crystal	system	method	remark	result
bare monoclinic HfO2(-111)	surface Hf atom (bonded to 6 O, and to Cl of the adsorbate; 1.2 Å below the adsorbate-free surface's top heavy atom; one of 5 alike) beside reacted Si2Cl6 (split into Cl4Si2 (on Hf and O) and 2 × Cl (on Hf)), coverage 0.76 per nm²	r2SCAN on r2SCAN+rVV10 geometries	other products may be lower	Bader atomic charge q(Hf) in the electronic ground state 2.60 e; QTAIM charge of Hf in the presence of the core hole, including the hole's charge 2.73 e; max–min spread in initial-state Hf 4f7/2 chemical shifts among like atoms 0.49 eV
In-substituted AlN in the layered hexagonal phase, kept flat, with In at 50% cation-site occupancy	fully relaxed, single Al24In24N48 SQS	DFT-r2SCAN	not checked against measurements	relative energy with respect to the wurtzite phase 344.9 meV per formula unit
(001)-oriented rock-salt MgO/BeO superlattice	layer thicknesses of 1 and 1 cation planes, stress-free P21 structure	DFT-PBEsol	not checked against measurements; the rock-salt cell is probably only metastable	lowest zone-center optical phonon frequency of the 8-atom cell without LO-TO splitting 227 cm^-1; maximum zone-center optical frequency ω_max for the 8-atom cell excluding LO-TO splitting 918 cm^-1
a-SiO2 terminated by OH at an areal density of 4.1 nm⁻²	gain peak (mostly the O-H stretch of hydrogen-bonded OH bonded to Si) in the infrared difference spectrum (after less before, reacting groups only, field normal to the surface, 20 cm-1 line width) of the step O-H* + O-SiCl3* → (O)2SiCl2* + HCl (earlier: SiCl4 binds at O-H and loses Cl as HCl), 1.5 nm² supercell	r2SCAN+rVV10	such values missed their lab check in r2SCAN+rVV10; one small patch, and a learned potential made the glass; the product may have lower forms	harmonic frequency ω 3693 cm^-1
the gas-phase dissociation HfCl2Br2 → HfCl2Br + Br	-	CCSD(T)//ωB97X-D3(BJ)	not checked against measurements	bond strength (BDE, 0 K) 4.50 eV
gaseous In(AsH3)	name: (arsine)indium	CCSD(T)//ωB97X-D3(BJ)	not checked against measurements	first vertical ionization energy 5.30 eV; adiabatic ionisation potential (AIP) 5.21 eV; EA (vertical) 0.34 eV; adiabatic electron affinity 0.44 eV; vertical photodetachment energy of the anion 0.45 eV
an O vacancy in amorphous Ga-Zn oxide (Ga:Zn = 1:5)	-	DFT-HSE06	a learned potential made the glass; not checked against measurements	standard deviation among samples of the long-range migration barrier measured from the deepest site, charge +2 0.16 eV
gas-phase reaction Mo(CO)3 → Mo(CO)2 + CO	-	PBE0-D3(BJ)	this method missed its lab check	bond dissociation enthalpy at 298 K 263.7 kJ mol⁻¹; molar reaction entropy Δ_rS_m at 298 K and 1 bar 169 J/(mol K)
a-Al2O3 with an OH site density of 7.2 sites/nm²	reaction O-H* + MoCl5 → O-MoCl4* + HCl at a full inhibitor layer of butyl(dimethylamino)dimethylsilane (bound by SiMe2(nBu)(NMe2) + H* → SiC6H15* + C2H7N; 2.7 per nm²), 1.11 nm² surface unit cell	rev-vdW-DF2//r2SCAN+rVV10	not checked against measurements; one patch of a glass that a learned potential made; the slab has a lower form	reaction energy including product desorption, relative to the separated reactants 1.67 eV
gas-phase AsHBr fragmenting into AsBr and atomic hydrogen	-	CCSD(T)//ωB97X-D3(BJ)	not checked against measurements	bond strength (BDE, 0 K) 2.73 eV
In + Re system (two neutral atoms in free space)	lowest-lying state found, rV(r)/(Z_1Z_2) in atomic units	scalar-relativistic r2SCAN	not checked against measurements	Coulomb screening function at an internuclear distance of 0.9 Å 0.00754; Coulomb screening function at an internuclear distance of 1 Å 0.00525
gas-phase dissociative ionization e⁻ + SnMe3(SiMe3) → SnMe2(SiMe3)⁺ + CH3 + 2 e⁻	-	PBE0-D3(BJ)//ωB97X-D3(BJ)	not checked against measurements	minimum energy thermochemically required for the reaction at 0 K 8.73 eV